Task: estimate the r²SCAN+rVV10 result for trimethylsilyldimethylamine adsorbed on unpassivated molybdenum (110) (undissociated, 0.89 molecules/nm²) (remark: at best metastable, as a reacted form is lower in r2SCAN+rVV10).
Answer: shortest bond length between an N atom of the adsorbate and an Mo atom of the surface 2.43 Å, largest-magnitude change in Si-N bond length on adsorption (signed) 0.087 Å, largest-magnitude change in C-N bond length on adsorption (signed) 0.031 Å and largest-magnitude change in C-H bond length on adsorption (signed) 0.013 Å